Computed values

Q: What does DFT-PBE give for trigonal MnZnOTe (P3m1) (-1% (0001) biaxial strain)?
A: The N(E) within ~0.2 eV of E_F is 0.096 states/eV per atom, the DOS spin polarization near E_F is 37.52 %, the largest local magnetic moment (spin contribution) is 4.429 μ_B, the strain energy per atom is 1.340 meV atom⁻¹ and the average in-plane stress (σ_xx + σ_yy)/2 (tensile > 0) is -0.933 GPa.